Calculated properties

Formula; Symmetry; Case; Theory; Remark; Result
Rh2Pt3 intermetallic; I4/mmm; -; HSE; -; density of states within about 0.2 eV of the Fermi level 1.223 states/eV per atom
Ru3CoAl4 intermetallic; I4/mmm; (100) slab, 10.4 Å thick layer; DFT-LDA; doubtful: it includes the strain energy of another functional's geometry; surface energy 2.66 J/m²
PtInGa intermetallic; F-43m; -; PET-OMat-S (machine-learned potential); -; energy of mixing from PtIn2 and PtGa2 in the Fm-3m structure 52.95 meV/atom
cesium potassium cadmium antimonide (CsKCd2Sb2); P-3m1; -; GGA-PBEsol; -; volume 36.3 Å³ per atom
RbCaCO3F(11-20) slab; P-6m2; 7.7 Å thick layer; HSE; -; theoretical smallest direct gap 5.222 eV
vanadium sulfide (V3S4); P63/m; -; HSE12; -; density of states within about 0.4 eV of the Fermi level 0.167 states/eV per atom
calcium gallium tin oxide (CaGa2SnO6); R-3; -; r²SCAN; -; "mean electronic relative permittivity 3.333; long-wavelength refractive index (mean over directions) 1.826; birefringence (extraordinary less ordinary index) -0.186"
potassium lithium gallium arsenide (K2LiGaAs2); Cmce; (110) slab, 9.6 Å thick layer; HSE; -; theoretical smallest direct gap 1.617 eV
ruthenium telluride (Ru3Te8); R-3; -; r²SCAN; -; "lattice constant a 9.351 Å; lattice constant c 10.88 Å"
La4Ni3Pt3Mn2Si8; C2; -; DFT-LDA; -; net magnetic moment 0.24 μB per atom
Mg5S4Se; I4/mmm; -; PET-OMat-S (machine-learned potential); -; lowest optical phonon at the zone centre (negative if imaginary) 78.16 cm⁻¹
silver cadmium indium sulfide (AgCdInS3); Cm; -; GGA-PBEsol; -; lowest optical phonon at the zone centre (negative if imaginary) 35.01 cm⁻¹
Mn4AuSiC2; P-6m2; neutral Si on the Au site, cell size N_atoms = 32; r²SCAN; -; "density of states within about 0.4 eV of the Fermi level 0.488 states/eV per atom; spin polarisation near the Fermi level -35.39 %; net spin moment of the cell 39.59 μB; largest spin moment on one atom 2.680 μB"
hafnium niobium titanium carbide (HfNbTi2C4); Cm; (010) slab, 6.3 Å thick layer; HSE; doubtful: it includes the strain energy of another functional's geometry; surface energy 3.68 J/m²
Ti2Ni2Zn3 intermetallic; R-3m; -; MACE-MPA-0 (machine-learned potential); -; bulk modulus 114 GPa
MgBe2P2; P-3m1; (11-20) surface, 9.1 Å film; GGA-PBEsol; -; theoretical band gap 0.81 eV